{"compound": "AgBiW2O8", "space_group": "C2/m", "system": "gap: HSE06, wavelength: 589, thickness: 500", "method": "r²SCAN with spin-orbit coupling, by independent particles and with the shift to HSE06's gap, where absorption reaches 1 per μm", "remark": "by direct transitions alone, 0.15 eV above the indirect gap", "photon energy at which the absorption coefficient reaches 1 μm⁻¹ with spin-orbit coupling [eV]": 3.57}